* NbCo<sub>2</sub>Pt in No. 123: SevenNet-0 (machine-learned potential) (remark: without LO-TO splitting) top optical phonon 210 cm⁻¹
* CdNbF<sub>6</sub> in No. 225: GGA-PBEsol (remark: without LO-TO splitting) top optical phonon 648 cm⁻¹
* LaYAg<sub>3</sub>Zn in No. 8: SevenNet-l3i5 (machine-learned potential) (remark: without LO-TO splitting) top optical phonon 158 cm⁻¹
* TiSi<sub>3</sub>C<sub>4</sub> in No. 38: GGA-PBEsol (remark: without LO-TO splitting) top optical phonon 804 cm⁻¹
* Fe<sub>11</sub>Si in No. 65: SevenNet-0 (machine-learned potential) (remark: without LO-TO splitting) top optical phonon 355 cm⁻¹
* Tl<sub>2</sub>PdF<sub>3</sub>I in No. 38: SevenNet-l3i5 (machine-learned potential) (remark: without LO-TO splitting) top optical phonon 414 cm⁻¹
* W4GeC in P2/c: PET-MAD-S 1.6 (machine-learned potential) (remark: without LO-TO splitting) top optical phonon 692 cm⁻¹
* AuAgF<sub>6</sub> in No. 149: SevenNet-0 (machine-learned potential) (remark: without LO-TO splitting) top optical phonon 470 cm⁻¹